First-principles data

* CuAgAu2 (space group P4/mmm): r²SCAN electron phonon coupling lambda 0.19, three lowest branches share of lambda 43 %, superconducting temperature 0.00 K, superconducting temperature anisotropic 0.00 K, Sommerfeld coefficient with phonon enhancement 3.0 mJ/(K² mol of formula units), states of both spins at Fermi level 0.27 per eV per atom
* YCo2Si2 (space group I4/mmm): r²SCAN electron phonon coupling lambda 0.17, three lowest branches share of lambda 28 %, superconducting temperature 0.00 K, superconducting temperature anisotropic 0.00 K, Sommerfeld coefficient with phonon enhancement 5.8 mJ/(K² mol of formula units), states of both spins at Fermi level 0.42 per eV per atom
* NbNiAs2 (space group Pnma): r²SCAN electron phonon coupling lambda 0.30, three lowest branches share of lambda 13 %, superconducting temperature 0.00 K, superconducting temperature anisotropic 0.00 K, Sommerfeld coefficient with phonon enhancement 4.4 mJ/(K² mol of formula units), states of both spins at Fermi level 0.36 per eV per atom
* orthorhombic BaNi2P4: r²SCAN electron phonon coupling lambda 0.28, three lowest branches share of lambda 15 %, superconducting temperature 0.00 K, superconducting temperature anisotropic 0.00 K, Sommerfeld coefficient with phonon enhancement 5.7 mJ/(K² mol of formula units), states of both spins at Fermi level 0.27 per eV per atom
* PtGe2 (space group Pnnm): r²SCAN electron phonon coupling lambda 0.45, three lowest branches share of lambda 41 %, superconducting temperature 0.52 K, superconducting temperature anisotropic 0.58 K, superconducting temperature by McMillan's formula 0.63 K, superconducting temperature by Allen and Dynes formula 0.64 K
* LaPd2Ga3 (space group P6/mmm): r²SCAN electron phonon coupling lambda 0.53, three lowest branches share of lambda 24 %, superconducting temperature 1.2 K, superconducting temperature anisotropic 1.6 K, superconducting temperature by McMillan's formula 1.3 K, superconducting temperature by Allen and Dynes formula 1.3 K
* WRu3 (space group P63/mmc): PBEsol + SOC electron phonon coupling lambda 0.71, three lowest branches share of lambda 18 %, superconducting temperature 5.8 K, superconducting temperature anisotropic 6.2 K, superconducting temperature by McMillan's formula 6.2 K, superconducting temperature by Allen and Dynes formula 6.3 K
* C40 tantalum disilicide: PBEsol + SOC electron phonon coupling lambda 0.40, three lowest branches share of lambda 30 %, superconducting temperature 0.44 K, superconducting temperature anisotropic 0.46 K, superconducting temperature by McMillan's formula 0.52 K, superconducting temperature by Allen and Dynes formula 0.52 K [observed: superconducting temperature 0.353 K]